Calculated properties

orthorhombic Rb<sub>2</sub>CuTaSe<sub>4</sub> (space group Fddd), (010) facet, 10.4 Å film; r2SCAN+SOC (remark: doubtful: it includes the strain energy of another functional's geometry); surface energy: 0.25 J/m²
monoclinic SnGe<sub>2</sub>SiSe<sub>8</sub> (space group P2), Al<sub>Ge</sub> defect (site 2 of 2), 1 in 8; BEEF-vdW (remark: doubtful: it includes the strain energy of another functional's geometry); substitution energy: -0.57 eV
rhombohedral KVS<sub>2</sub>O<sub>8</sub> (space group R-3); LDA; largest spin moment on one atom: 2.047 μB
monoclinic La<sub>2</sub>RuRhGe<sub>4</sub> (space group Pm); PET-OMat-S (machine-learned potential); volume: 20.8 Å³ per atom
cubic BaSrMg<sub>4</sub> (space group F-43m), Ba<sub>i</sub><sup>0</sup> defect, 24-atom cell; r²SCAN; density of states within about 0.4 eV of the Fermi level: 0.714 states/eV per atom
YSc2Rh3 (space group P4/mmm), Au substituting for Rh (13-fold site), 1 in 12; LDA; density of states within about 0.4 eV of the Fermi level: 0.515 states/eV per atom
indium(II) sulfide, Ga<sub>In</sub> defect in a sheet, 1 in 18; r²SCAN; ionization energy: 6.53 eV
tetragonal SrCaO<sub>2</sub> (space group P4/mmm), (110) facet, 12.4 Å film; r²SCAN; electron affinity: 0.77 eV
rhombohedral SrPdZnGa (space group R3m), Ba<sub>Sr</sub> defect, 1 in 8; GGA-PBEsol; density of states within about 0.4 eV of the Fermi level: 0.472 states/eV per atom
Hf4VC5, (001) film, about 11 Å thick ({100} on the underlying cubic axes), with Ge for the outermost C; HSE; theoretical band gap: 0.00 eV
tetragonal Cs<sub>2</sub>AuMnBr<sub>6</sub> (space group I4/mmm); HLE16 (remark: doubtful: the gap is so narrow that the bands may be inverted); hole mass (harmonic mean over directions): 0.379 m_e
hexagonal TiMoSi (space group P-62m); GGA-PBEsol; volume: 14.7 Å³ per atom
orthorhombic Ti<sub>3</sub>AlO (space group Cmcm), V<sub>Ti</sub><sup>0</sup> defect (15-fold site), 30-atom cell, from the pure elements; AM05 (remark: doubtful: it includes the strain energy of another functional's geometry); formation energy: 2.64 eV
tetragonal PdFeCl<sub>4</sub> (space group I-4), Al<sub>Fe</sub> defect, 1 in 4; HSE; theoretical widest gap near the Fermi level: 1.516 eV; theoretical gap between filled and empty levels: 1.516 eV; net spin moment of the cell: 11 μB; largest spin moment on one atom: 3.973 μB
cubic Ca<sub>3</sub>MgN (space group Pm-3m), Pb<sub>Mg</sub> defect, 1 in 8; vdW-DF-cx; density of states within about 0.4 eV of the Fermi level: 0.654 states/eV per atom
hexagonal Ni<sub>3</sub>In (space group P6<sub>3</sub>/mmc); r2SCAN+SOC; density of states within about 0.2 eV of the Fermi level: 0.839 states/eV per atom; largest spin moment on one atom: 0.305 μB; largest orbital moment on one atom, in size: 0.019 μB